Computed values

## trigonal TiZrHfN3 (P3m1, No. 156), neutral point defect v_{Ti}, 24-atom cell, chemical potentials of the pure elements
SevenNet-l3i5 (machine-learned potential) results
defect formation energy: 3.35 eV

## orthorhombic SnHfO4 (Cmmm, No. 65), neutral point defect v_{O} (next to 1 Hf and 2 Sn), 24-atom supercell at +1.6% (100) epitaxial strain ({110} in tetragonal indexing), pure-element chemical potentials
DFT (PBE) results
defect formation energy: 4.22 eV

## BiSbO4 (Cmmm), neutral O vacancy (3-fold site), 24-atom cell, from the pure elements
r2SCAN meta-GGA results
defect formation energy: 2.01 eV

## rhombohedral ordered Ge0.3Si0.7 (R3m, No. 160), neutral point defect Ge_{Si} (site 2 of 7), 40-site supercell, μ_Si at the Si-rich limit
DFT (PBEsol) results
defect formation energy: -0.04 eV

## Ti3WSi8 (C2), neutral O interstitial, 36-atom cell, from the pure elements
r2SCAN meta-GGA results
defect formation energy: -0.64 eV

## hexagonal ordered Ta0.5Nb0.5SeTe (P-6m2, No. 187), neutral point defect v_{Te}, 24-atom cell, chemical potentials of the pure elements
DFT (PBEsol) results
remark: doubtful: it includes the strain energy of another functional's geometry
defect formation energy: 2.06 eV

## wurtzite CdTe (P63mc), neutral Cd interstitial, 36-atom cell, Cd-rich
r2SCAN meta-GGA results
defect formation energy: 1.58 eV

## rhombohedral LiSbTe2 (R-3m, No. 166), neutral point defect Sb_{Te}, biaxial ε∥ = -1%, (0001) plane in the ordered lattice's basis, cell size 28 atoms, μi at pure-element values
PET-MAD-S 1.6 (machine-learned potential) results
defect formation energy: 0.74 eV

## monoclinic Al6NbTi (C2/m, No. 12), neutral point defect v_{Al} (next to 8 Al, 3 Nb and 1 Ti), 24-atom cell, chemical potentials of the pure elements
DFT (PBE) results
remark: doubtful: it includes the strain energy of another functional's geometry
defect formation energy: 2.72 eV

## In3AlN4 (Pm), neutral In vacancy (site 2 of 3), 32-atom cell, from the pure elements
r2SCAN+rVV10 results
remark: doubtful: it includes the strain energy of another functional's geometry
defect formation energy: 6.51 eV

## monoclinic NiPt2Co (P2/m, No. 10), neutral point defect v_{Pt} (site 1 of 2), 32-atom cell, chemical potentials of the pure elements
DFT (PBEsol) results
defect formation energy: 2.19 eV

## tetragonal TiSnPb2O6 (P4mm, No. 99), neutral point defect Sn_{Ti}, 40-atom cell, chemical potentials of the pure elements
PET-OMAD-S (machine-learned potential) results
defect formation energy: 4.90 eV

## cubic ordered Hf0.5Zr0.5W2 (F-43m, No. 216), neutral point defect W_{Zr}, 24-atom cell, chemical potentials of the pure elements
SevenNet-0 (machine-learned potential) results
defect formation energy: 1.36 eV

## SbInSeTe2, neutral point defect Te_{Se} in a sheet, 35-atom cell, chemical potentials of the pure elements
PET-OMAD-S+D3(BJ) (machine-learned potential) results
defect formation energy: 0.42 eV

## monoclinic TiHf4CN4 (Cm, No. 8), neutral point defect C_{N} (site 3 of 4), 30-atom cell, chemical potentials of the pure elements
DFT (PBE) results
defect formation energy: 1.16 eV

## ThSi2 (I41/amd), neutral Th vacancy, 30-atom cell, Th-rich
r2SCAN meta-GGA results
defect formation energy: 3.69 eV